V4Ni2O9 (Cc); r²SCAN+U; conduction-band density-of-states effective mass: 7.7 m₀; effective density of states in the conduction band at 300 K: 5.4e+20 cm^-3; energy of the next same-spin conduction band above the lowest conduction band: 0.00 eV; spin splitting between the conduction band edges: 0.97 eV; valence-band hole effective mass: 9.7 m₀; mh* (DOS): 8.9 m₀
AuCs6H5 (C2/m); r²SCAN+rVV10; conduction-band density-of-states effective mass: 1.2 m₀; effective density of states in the conduction band at 300 K: 3.1e+19 cm^-3; energy separation to the next conduction band: 0.60 eV; valence-band hole effective mass: 0.79 m₀; mh* (DOS): 1.6 m₀; effective density of states at the valence band edge at 300 K: 5.3e+19 cm^-3
Co3Rb2F8 (C2/m); r²SCAN+U; conduction-band density-of-states effective mass: 21 m₀; effective density of states in the conduction band at 300 K: 2.5e+21 cm^-3; energy of the next same-spin conduction band above the lowest conduction band: 0.00 eV; spin splitting between the conduction band edges: 0.18 eV; valence-band hole effective mass: 13 m₀; mh* (DOS): 6.5 m₀
CeTl2Br2Cl4 (C2/m); r²SCAN+rVV10; conduction-band density-of-states effective mass: 39 m₀; effective density of states in the conduction band at 300 K: 6e+21 cm^-3; energy separation to the next conduction band: 0.16 eV; valence-band hole effective mass: 2.3 m₀; mh* (DOS): 4.5 m₀; effective density of states at the valence band edge at 300 K: 2.4e+20 cm^-3